zinc-blende GaP (F-43m), Cd on Ga's site next to N on P's site, charge -1, C3v symmetry
functional: PBEsol at r2SCAN's lattice
N–Ga separation averaged over 3 neighbours of the defect's nitrogen atom (64-site supercell, single-k-point sampling): 1.991 angstrom